First-principles data

Co8Si (I4/mmm), (301) surface; r²SCAN; E_vac − E_F: 5.00 eV
B6LuTi2 (R-3m), (11-23) facet; r²SCAN; E_vac − E_F: 3.97 eV